Calculated properties

transition-state theory on rev-vdW-DF2//r2SCAN+rVV10 (no better than guessing on published processes) predicts that the initial uptake of (cyclopentadienyl)trimethoxohafnium after the inhibitor acetic acid (100 Pa; a layer with a one-molecule gap in each cell wherever it stays) on clean (110) surface of tungsten in comparison with amorphous SiO2 bearing 4.1 OH per square nanometer (precursor supplied at 10 Pa) (remark: this method missed its lab check on sticking probabilities; first steps on ideal surfaces, not a film's selectivity; one patch of a glass that a learned potential made; the slab has a lower form; this approach missed its lab check on selectivity; uptake on SiO2 may be too low; uptake on W(110) may be too low) has a lg of the substrate-to-substrate uptake rate ratio, W(110) divided by SiO2, T = 150 °C of -24.7.